Simulation summary

r2SCAN run on tetragonal Co6IrPt (space group #123) finished: mean density of states in a window of roughly ±0.2 eV centred on EF = 0.739 states/eV per atom, electron spin polarization in an energy window around EF = -62.49 %, highest spin moment of any atom = 2.055 μB
LDA run on cubic Ti6CoPd (space group #200) finished: mean density of states in a window of roughly ±0.2 eV centred on EF = 1.395 states/eV per atom
LDA run on Hf2NbAl (space group Cmcm) finished: mean density of states in a window of roughly ±0.2 eV centred on EF = 0.828 states/eV per atom
r2SCAN run on tetragonal manganese aluminum (space group #123), ε = +3% along [110], all other strain components zero finished: mean density of states in a window of roughly ±0.2 eV centred on EF = 0.538 states/eV per atom, mean Fermi velocity ⟨vF⟩ = 5.026 10⁵ m/s, electron spin polarization in an energy window around EF = -46.79 %, highest spin moment of any atom = 2.791 μB, E_strain = 7.505 meV atom⁻¹, uniaxial stress (tension positive) = 6.065 GPa; vs experiment: unstrained MnAl (τ, P4/mmm): ordered moment = 1.94 μB (for Mn)
LAK run on monoclinic Fe2TeSeS2 (space group #6), at 8 GPa finished: mean density of states in a window of roughly ±0.2 eV centred on EF = 0.074 states/eV per atom
OFR2 run on orthorhombic Ta3Ti2W3 (space group #71), ε_[001] = -0.8%, uniaxial finished: mean density of states in a window of roughly ±0.2 eV centred on EF = 1.071 states/eV per atom
LDA run on trigonal In2PdAu3Sn3 (space group #156) finished: mean density of states in a window of roughly ±0.2 eV centred on EF = 0.355 states/eV per atom
r2SCAN run on monoclinic TlKIn2O2 (space group #8), at 8 GPa finished: mean density of states in a window of roughly ±0.2 eV centred on EF = 0.087 states/eV per atom
r2SCAN run on orthorhombic ordered Hf0.5Ti0.5Si2 (space group #22), biaxial ε∥ = -1.2%, (001) plane finished: mean density of states in a window of roughly ±0.2 eV centred on EF = 0.320 states/eV per atom, avg. in-plane stress (+ = tension) = -4.235 GPa
LDA run on TiAgCuAl (space group F-43m) finished: mean density of states in a window of roughly ±0.2 eV centred on EF = 0.482 states/eV per atom, mean Fermi velocity ⟨vF⟩ = 4.444 10⁵ m/s
r2SCAN run on Fe7Ni (space group Cmmm), +3.6% biaxial strain in the (001) plane finished: mean density of states in a window of roughly ±0.2 eV centred on EF = 0.693 states/eV per atom, electron spin polarization in an energy window around EF = -59.57 %, highest spin moment of any atom = 2.787 μB
PBEsol run on La2Ir4GaPb3 (space group P-4m2) finished: mean density of states in a window of roughly ±0.2 eV centred on EF = 0.602 states/eV per atom
r2SCAN run on gamma-Cu3Sn (space group #225), at 8 GPa finished: mean density of states in a window of roughly ±0.2 eV centred on EF = 0.193 states/eV per atom, mean Fermi velocity ⟨vF⟩ = 13.29 10⁵ m/s
PBEsol run on tetragonal AgCu3Zn4 (space group #123), ε_[001] = +0.75%, uniaxial finished: mean density of states in a window of roughly ±0.2 eV centred on EF = 0.254 states/eV per atom
r²SCAN+D3(BJ)-ATM run on Ta5RuGe2 (space group P-4m2) finished: mean density of states in a window of roughly ±0.2 eV centred on EF = 0.401 states/eV per atom
LAK run on Pb5Bi2OSe (space group P4/mmm) finished: mean density of states in a window of roughly ±0.2 eV centred on EF = 0.173 states/eV per atom
r²SCAN+SOC run on tetragonal InPd6Te (space group #123), ε_[110] = +2%, uniaxial finished: mean density of states in a window of roughly ±0.2 eV centred on EF = 0.450 states/eV per atom, E_strain = 2.291 meV atom⁻¹, uniaxial stress (tension positive) = 2.144 GPa
LDA run on orthorhombic Mg2HgSnSe4 (space group #25) finished: mean density of states in a window of roughly ±0.2 eV centred on EF = 0.186 states/eV per atom
PBEsol run on orthorhombic Ir3Ni4 (space group #44) finished: mean density of states in a window of roughly ±0.2 eV centred on EF = 1.520 states/eV per atom, electron spin polarization in an energy window around EF = -2.28 %, highest spin moment of any atom = 0.085 μB
r2SCAN run on trigonal Ge2Si5C (space group #156) finished: mean density of states in a window of roughly ±0.2 eV centred on EF = 0.090 states/eV per atom
mTASK run on Al2Te5 (space group C2/m) finished: mean density of states in a window of roughly ±0.2 eV centred on EF = 0.400 states/eV per atom
HSE06 run on orthorhombic MoRu3Ni2 (space group #38), ε = +2% along [100], all other strain components zero (remark: doubtful: the k-mesh, or the interpolation on it, may be too coarse) finished: mean density of states in a window of roughly ±0.2 eV centred on EF = 0.718 states/eV per atom
HSE06 run on tetragonal LuCoGa5 (space group #123) finished: mean density of states in a window of roughly ±0.2 eV centred on EF = 0.206 states/eV per atom
HSE06 run on monoclinic Au4Ag2Bi3 (space group #12) finished: mean density of states in a window of roughly ±0.2 eV centred on EF = 0.338 states/eV per atom
TM run on tetragonal Rb2In2PbSn (space group #99) (remark: doubtful) finished: mean density of states in a window of roughly ±0.2 eV centred on EF = 0.207 states/eV per atom
TM run on cubic NiRhPdGa (space group #216), biaxial ε∥ = +2%, (001) plane finished: mean density of states in a window of roughly ±0.2 eV centred on EF = 0.944 states/eV per atom, mean Fermi velocity ⟨vF⟩ = 1.919 10⁵ m/s, electron spin polarization in an energy window around EF = -74.45 %, highest spin moment of any atom = 0.717 μB
revTPSS run on monoclinic FePd2Ni (space group #10), at 4 GPa finished: mean density of states in a window of roughly ±0.2 eV centred on EF = 0.901 states/eV per atom, mean Fermi velocity ⟨vF⟩ = 3.232 10⁵ m/s, electron spin polarization in an energy window around EF = -68.18 %, highest spin moment of any atom = 3.058 μB
r2SCAN run on monoclinic HfPd2CoSi4 (space group #6) finished: mean density of states in a window of roughly ±0.2 eV centred on EF = 0.336 states/eV per atom
r2SCAN run on orthorhombic BaSmGe2 (space group #63) finished: mean density of states in a window of roughly ±0.2 eV centred on EF = 1.516 states/eV per atom, electron spin polarization in an energy window around EF = 83.68 %, highest spin moment of any atom = 5.655 μB
r2SCAN run on orthorhombic IrCo2Cu2Al (space group #44), at 6 GPa finished: mean density of states in a window of roughly ±0.2 eV centred on EF = 0.723 states/eV per atom, electron spin polarization in an energy window around EF = -47.09 %, highest spin moment of any atom = 1.766 μB
r2SCAN run on tetragonal EuNiSi3 (space group #107) finished: mean density of states in a window of roughly ±0.2 eV centred on EF = 0.422 states/eV per atom, electron spin polarization in an energy window around EF = 38.53 %, highest spin moment of any atom = 6.383 μB
LDA run on tetragonal Sc4FeIr (space group #123) finished: mean density of states in a window of roughly ±0.2 eV centred on EF = 0.710 states/eV per atom